- orthorhombic LiBaFeTe3 (Cmcm, #63): DFT-r2SCAN total magnetic moment per atom 0.00 μ_B/atom